Simulation summary

Compound  Symmetry  System  Theory  Remark  Result
Sn2Au2CuAg  Immm  +1.5% [001] uniaxial strain, lateral dimensions fixed  PET-OMat-S (machine-learned potential)  -  energy relative to the unstrained cell 1.611 meV/atom; uniaxial stress, positive in tension 1.660 GPa
Sn4SSe2Te  Pmmm  +6.75% shear strain between [001] and [010]  SevenNet-0 (machine-learned potential)  -  energy relative to the unstrained cell 1.542 meV/atom; shear stress 0.401 GPa
SnOS  P2_13  uniaxial strain ∥ [110]: +1%  PET-OMat-S (machine-learned potential)  -  energy relative to the unstrained cell 0.218 meV/atom; uniaxial stress, positive in tension 0.459 GPa
Nb4S5Se3  P3m1  +3% biaxial strain in the (0001) plane  rev-vdW-DF2  -  energy relative to the unstrained cell 23.85 meV/atom; mean in-plane stress, positive in tension 5.813 GPa
Cu2Cr6CN  Fm-3m  (111) in-plane biaxial strain of +2.4%  CHGNet 0.3.0 (machine-learned potential)  -  energy relative to the unstrained cell 7.761 meV/atom; mean in-plane stress, positive in tension 4.430 GPa
SnSi7  Pm  +0.5% biaxial strain in the (001) plane  GFN1-xTB (tight binding)  -  energy relative to the unstrained cell 0.544 meV/atom; mean in-plane stress, positive in tension 0.781 GPa
Ni6CoMn  P4/mmm  uniaxial strain ∥ [001]: +1.5%  PET-OMat-S (machine-learned potential)  -  energy relative to the unstrained cell 1.154 meV/atom; uniaxial stress, positive in tension 2.281 GPa
NiMnP  P-62m  biaxially strained by +3% in the (0001) plane, cell otherwise fixed  SevenNet-l3i5 (machine-learned potential)  -  energy relative to the unstrained cell 25.58 meV/atom; mean in-plane stress, positive in tension 10.58 GPa
Ga2Al2N3As  Pm  +2% uniaxial strain along [100], other dimensions held  PET-OMAD-S (machine-learned potential)  -  energy relative to the unstrained cell 4.198 meV/atom; uniaxial stress, positive in tension 4.888 GPa
SnSi2O6  C2  -0.8% biaxial strain in the (001) plane  rigid-ion Morse (force field)  doubtful: it relaxed to a cell whose proportions differ from the given one's by over 8%  energy relative to the unstrained cell 0.374 meV/atom; mean in-plane stress, positive in tension -0.484 GPa
Pt3Al7  Im-3m  -2% biaxial strain in the (110) plane  DFT-LDA  doubtful  energy relative to the unstrained cell 8.089 meV/atom
CaLi2GeO4  I-42m  biaxially strained by -1.5% in the (001) plane, cell otherwise fixed  DFT (PBE)  -  energy relative to the unstrained cell 4.054 meV/atom; mean in-plane stress, positive in tension -3.980 GPa
4H-SiC  -  (0001) in-plane biaxial strain of -0.8%  revPBE  -  energy relative to the unstrained cell 2.887 meV/atom; mean in-plane stress, positive in tension -4.692 GPa
Cu3Ni  R-3m  (0001) in-plane biaxial strain of -1%  CHGNet 0.3.0 (machine-learned potential)  -  energy relative to the unstrained cell 1.952 meV/atom; mean in-plane stress, positive in tension -2.711 GPa
ilmenite-type NbLiO3  R-3  biaxially strained by +2.4% in the (0001) plane, cell otherwise fixed  r2SCAN+D3(BJ)  -  energy relative to the unstrained cell 12.81 meV/atom; mean in-plane stress, positive in tension 7.529 GPa
ScInN2  P3m1  uniaxial strain ∥ [1-100]: +1%  rev-vdW-DF2  -  energy relative to the unstrained cell 0.645 meV/atom; uniaxial stress, positive in tension 1.355 GPa
Cu5Ca  P6/mmm  biaxially strained by +1.5% in the (0001) plane, cell otherwise fixed  PET-OMAD-S (machine-learned potential)  -  energy relative to the unstrained cell 4.074 meV/atom; mean in-plane stress, positive in tension 2.907 GPa
Sn4Se5S3  Cm  uniaxial strain ∥ [100]: +1%  DFT (PBE)  -  energy relative to the unstrained cell 0.465 meV/atom; uniaxial stress, positive in tension 0.552 GPa
ZrPtS4  -  sheet, -2% uniaxial strain in its plane, at right angles to a shortest lattice vector  DFT (PBEsol)  -  energy relative to the unstrained cell 2.451 meV/atom; uniaxial stress, positive in tension -1.089 N/m
ZnSiN2  P3m1  +2.4% biaxial strain in the (0001) plane  DFT (PBE)  -  energy relative to the unstrained cell 13.82 meV/atom; mean in-plane stress, positive in tension 8.359 GPa
nitratine (NaNO3)  R-3c  (0001) in-plane biaxial strain of -1%  PET-MAD-S 1.6 (machine-learned potential)  -  energy relative to the unstrained cell 0.554 meV/atom; mean in-plane stress, positive in tension -0.747 GPa
Fe4CoNi  Amm2  +1.5% shear strain between [010] and [100]  MEAM (force field)  -  energy relative to the unstrained cell 1.077 meV/atom; shear stress 1.978 GPa
GeBiSbTe4  P2  (001) in-plane biaxial strain of +2.4%  DFT (PBE)  -  energy relative to the unstrained cell 4.352 meV/atom; mean in-plane stress, positive in tension 0.866 GPa
HfTi2CN2  Imm2  uniaxial strain ∥ [100]: -0.5%  PET-MAD-S 1.6 (machine-learned potential)  -  energy relative to the unstrained cell 0.342 meV/atom; uniaxial stress, positive in tension -1.989 GPa